Compound	Space group	Case	Functional	Result
GeSi4C4Sn	Imm2, orthorhombic	-	GGA-PBE	longest distance from C to its first shell of neighbours 1.961 Å
Nb3CN2	C2/m, monoclinic	uniaxial [001] strain of +1.2%	r²SCAN	longest distance from C to its first shell of neighbours 2.203 Å; mean transverse strain -0.355 %
HfTa2NbC4	Cm, monoclinic	(001) biaxial strain, ε = -0.75%	r²SCAN	longest distance from C to its first shell of neighbours 2.280 Å; strain normal to the (001) plane 0.397 %
SrC2N2Se2	C2/c	-2.4% uniaxial strain along [001]	GGA-PBEsol	longest distance from C to its first shell of neighbours 1.188 Å; mean transverse strain 0.525 %